First-principles data

Calculations on the reaction O-H* + Ru(PhEt)(Et-chd) → O-Ru(PhEt)(Et-chd·H)* (Ru(PhEt)(Et-chd) = (1-ethyl-1,4-cyclohexadiene)(ethylbenzene)ruthenium) at a full inhibitor layer of acetic acid (bound by AcOH + OH* → C2H3O2* + H2O; 0.7 per nm²) on methylated amorphous SiO2 as a model for SiOCH, with 2.8 Si–CH3 nm⁻² and 1.4 OH nm⁻² (1.45 nm² cell) with r2SCAN+rVV10 (remark: not checked against measurements; one patch of a glass that a learned potential made; the slab may have a lower form) yield a TS energy relative to separated reactants of 1.11 eV, a ΔE‡ shift of the TS level by the inhibitor (inhibited − uninhibited, best site on each) of 0.62 eV and a reaction energy to the adsorbed products, relative to the separated reactants of 0.13 eV. With optB88-vdW//r2SCAN+rVV10, we obtain for the reaction Ru(tmm)(CO)3 → C7H5O3Ru* + H* (by C-H scission; Ru(tmm)(CO)3 = tricarbonyl(trimethylenemethane)ruthenium) at a full inhibitor layer of ethanethiol (bound by EtSH → C2H5S* + ½ H2; 6.3 per nm²) on clean (0001) surface of ruthenium (1.57 nm² cell) (remark: not checked against measurements; a higher saddle may lie on the way; the inhibitors move aside, over an unknown barrier) a TS energy relative to separated reactants of 2.64 eV, an activation energy from the adsorbed state of 3.09 eV and a ΔE‡ shift of the TS level by the inhibitor (inhibited − uninhibited, best site on each) of 5.36 eV. With rev-vdW-DF2//r2SCAN+rVV10, we obtain for the reaction [C6H5N]H* + SiH2(NEt2)2 → [C6H5N]SiH2(NEt2)* + HNEt2 (SiH2(NEt2)2 = bis(diethylamino)silane) at a full inhibitor layer of aniline (bound by aniline → C6H6N* + ½ H2; 2.6 per nm²) on bare Mo(110) (1.54 nm² cell) (remark: not checked against measurements; an unconfirmed saddle) a TS energy relative to separated reactants of 0.92 eV and an activation energy from the adsorbed state of 1.60 eV. Calculations on the reaction N-H* + Hf(NMe2)4 → N-Hf(NMe2)3* + HNMe2 (Hf(NMe2)4 = tetrakis(dimethylamido)hafnium) at a full inhibitor layer of CF3COOH (bound by CF3COOH + NH2* → C2O2F3* + NH3; 3.4 per nm²) on amorphous Si3N4 film surface with NH2 and NH site densities of 4.3 and 4.3 nm⁻², respectively (1.16 nm² cell) with r2SCAN+rVV10 (remark: not checked against measurements; its edge-sharing tetrahedra may be unusually reactive; one patch of a glass that a learned potential made; the slab has a lower form) yield a TS energy relative to separated reactants of 0.55 eV, an activation energy from the adsorbed state of 1.42 eV, a ΔE‡ shift of the TS level by the inhibitor (inhibited − uninhibited, best site on each) of 1.47 eV, a reaction energy to the adsorbed products, relative to the separated reactants of 0.30 eV and an E(separated products) − E(separated reactants) of -0.50 eV. With r2SCAN+rVV10, we obtain for the reaction Si-H + H2 → Si-H + H2 of one molecule with one Si-H bond in Si44N62H26 model of a-SiN:H with 20% hydrogen content (at one 1.47 Å bond picked for a low product, with the attacked Si bonded to 1 H and 3 N, and the leaving H to 1 Si) (remark: barely checked against measurements; the glass is a bond-switching model; other bonds change too; probably about 0.2 eV too low, to judge by coupled cluster on molecules) a transition state energy ETS (referenced to the free gas and pristine glass) of 2.41 eV and a ΔE‡ relative to the molecule's lowest minimum beside the bond of 2.55 eV. Calculations on the reaction [C5H13O2Si]* + Ru(tmm)(CO)3 → [C5H13O2Si]Ru(tmm)(CO)2* + CO (Ru(tmm)(CO)3 = tricarbonyl(trimethylenemethane)ruthenium) at a full inhibitor layer of trimethoxy(propyl)silane (bound by Si(nPr)(OMe)3 + H* → SiC5H13O2* + CH4O; 2.5 per nm²) on non-crystalline HfO2 with 6.7 surface OH groups per square nanometer (1.19 nm² cell) with r2SCAN+rVV10 (remark: not checked against measurements; one patch of a glass that a learned potential made) yield a TS energy relative to separated reactants of 1.32 eV, an activation energy from the adsorbed state of 1.86 eV, a reaction energy to the adsorbed products, relative to the separated reactants of 1.18 eV and an E(separated products) − E(separated reactants) of 1.20 eV. Calculations on the reaction Hf(NEtMe)4 → C12H31HfN4* + H* (by C-H scission; Hf(NEtMe)4 = tetrakis(ethylmethylamido)hafnium) at a full inhibitor layer of ethanol (bound by EtOH → C2H5O* + ½ H2; 6.7 per nm²), less one molecule per cell, on clean (110) surface of tungsten (1.48 nm² cell) with optB88-vdW//r2SCAN+rVV10 (remark: not checked against measurements; the reference layer relaxed to a lower form) yield a TS energy relative to separated reactants of 0.97 eV, an activation energy from the adsorbed state of 2.04 eV, a ΔE‡ shift of the TS level by the inhibitor (inhibited − uninhibited, best site on each) of 3.70 eV and a reaction energy to the adsorbed products, relative to the separated reactants of 0.05 eV. With rev-vdW-DF2//r2SCAN+rVV10, we obtain for the reaction [C2H5O]* + MoF6 → F* + [C2H5O]MoF5 at a full inhibitor layer of ethanol (bound by EtOH → C2H5O* + ½ H2; 6.7 per nm²) on clean TiN (100) facet (1.78 nm² cell) (remark: not checked against measurements; from a constrained structure, not a true saddle) a TS energy relative to separated reactants of 0.40 eV. Calculations on the reaction O-H* + MoOCl4 → O-MoOCl3* + HCl at a full inhibitor layer of acetic acid (bound by AcOH + OH* → C2H3O2* + H2O; 5.4 per nm²), less one molecule per cell, on non-crystalline Al2O3 with 7.2 surface OH groups per square nanometer (1.11 nm² cell) with rev-vdW-DF2//r2SCAN+rVV10 (remark: not checked against measurements; a surface atom is drawn up, over an unknown barrier; an unconfirmed saddle; one patch of a glass that a learned potential made; the reference layer relaxed to a lower form; the slab has a lower form) yield a TS energy relative to separated reactants of 1.02 eV, an activation energy from the adsorbed state of 1.68 eV and a ΔE‡ shift of the TS level by the inhibitor (inhibited − uninhibited, best site on each) of 2.01 eV. Calculations on the reaction Ru(EtCp)2 → C14H17Ru* + H* (by C-H scission; Ru(EtCp)2 = bis(ethylcyclopentadienyl)ruthenium) at a full inhibitor layer of butylamine (bound by BuNH2 → C4H10N* + ½ H2; 6.1 per nm²), less one molecule per cell, on clean (111) surface of copper (1.48 nm² cell) with optB88-vdW//r2SCAN+rVV10 (remark: not checked against measurements; an unconfirmed saddle) yield a TS energy relative to separated reactants of 1.49 eV, an activation energy from the adsorbed state of 2.51 eV and a ΔE‡ shift of the TS level by the inhibitor (inhibited − uninhibited, best site on each) of 1.31 eV.